Calculations on Hf3TiPd2 in P4mm (-2.4% biaxial strain in the (001) plane) with HSE12s yield a density of states within about 0.2 eV of the Fermi level of 0.626 states/eV per atom and a mean in-plane stress, positive in tension of -3.992 GPa.

With GGA-PBEsol, we obtain for MgCuZn in I4mm, no. 107 a density of states within about 0.2 eV of the Fermi level of 0.249 states/eV per atom, a mean Fermi velocity of 11.19 10⁵ m/s, a shear modulus (Hill average) of 41.78 GPa, a Young's modulus (Hill average) of 106.6 GPa, an elastic constant C11 of 108.3 GPa and an elastic constant C12 of 70.73 GPa.

Calculations on Ir$_{2}$CuAl in P4mm, no. 99 (on the lattice of Ag2CuAl) with r²SCAN yield a density of states within about 0.2 eV of the Fermi level of 0.867 states/eV per atom, a mean Fermi velocity of 3.150 10⁵ m/s, a Drude plasma energy (mean over directions) of 4.631 eV, a Drude plasma energy (in the basal plane) of 5.281 eV, a Drude plasma energy (along c) of 2.928 eV and a resistivity times mean free path, ρλ (mean over directions) of 9.837 10⁻¹⁶ Ω m².

Calculations on Nb$_{3}$In in Cmmm, no. 65 with LDA yield a density of states within about 0.2 eV of the Fermi level of 0.957 states/eV per atom.

With HSE, we obtain for Cu$_{3}$AlS$_{4}$ in I-42m, no. 121 a density of states within about 0.2 eV of the Fermi level of 0.594 states/eV per atom.

Calculations on MoSi in P2$_{1}$3, no. 198 with rev-vdW-DF2 yield a density of states within about 0.2 eV of the Fermi level of 0.687 states/eV per atom.

Calculations on Co$_{4}$AlIn$_{2}$Ge in Pmmm, no. 47 (+1.5% biaxial strain in the (001) plane) with r²SCAN yield a density of states within about 0.2 eV of the Fermi level of 0.436 states/eV per atom, a spin polarisation near the Fermi level of -4.48 %, a largest spin moment on one atom of 0.962 μB, an energy relative to the unstrained cell of 5.201 meV/atom and a mean in-plane stress, positive in tension of 3.880 GPa.

Calculations on Ti$_{2}$WCu$_{6}$ in P6/mmm, no. 191 with LDA (VWN) yield a density of states within about 0.2 eV of the Fermi level of 0.386 states/eV per atom.

With HSE, we obtain for Zr$_{2}$Si$_{2}$TeSe in P4mm, no. 99 a density of states within about 0.2 eV of the Fermi level of 0.103 states/eV per atom, a shear modulus (Hill average) of 55.92 GPa, a Young's modulus (Hill average) of 129.8 GPa, an elastic constant C11 of 216.3 GPa, an elastic constant C12 of 52.15 GPa and an elastic constant C13 of 39.61 GPa.

Calculations on Mo$_{6}$Ge$_{2}$P in P-62m, no. 189 (on the lattice of V6Ge2P) with r²SCAN yield a density of states within about 0.2 eV of the Fermi level of 0.578 states/eV per atom.

Calculations on HfZrSe$_{3}$Te in P3m1, no. 156 (-2.25% uniaxial strain along [1-100], other dimensions held) with r2SCAN+D3(BJ) yield a density of states within about 0.2 eV of the Fermi level of 0.159 states/eV per atom, an energy relative to the unstrained cell of 4.790 meV/atom and a uniaxial stress, positive in tension of -2.441 GPa.

With HSE, we obtain for TaNi$_{2}$Al$_{3}$ in P4/mmm, no. 123 a density of states within about 0.2 eV of the Fermi level of 0.273 states/eV per atom.